Computed values

Formula  System  Method  Remark  Bader charge on the reacting O atom in the transition state [e]  Bader charge on the reacting H atom in the transition state [e]  Bader charge on the reacting Mo atom in the transition state [e]  Bader charge on the reacting Cl atom in the transition state [e]
amorphous Al2O3 with 7.2 OH/nm²  reaction O-H* + MoO2Cl2 → O-MoO2Cl* + HCl at a full inhibitor layer of isopropanol (bound by iPrOH + OH* → C3H7O* + H2O; 3.6 per nm²), less one molecule per cell,, 1.11 nm² cell  r2SCAN+rVV10  one patch of a glass that a learned potential made; the slab has a lower form  -1.35  0.49  2.56  -0.55